Simulation summary

Q: What does r2SCAN+rVV10 give for CuAlSiSe4 [I-4]?
A: The formation energy is -0.6 eV/atom.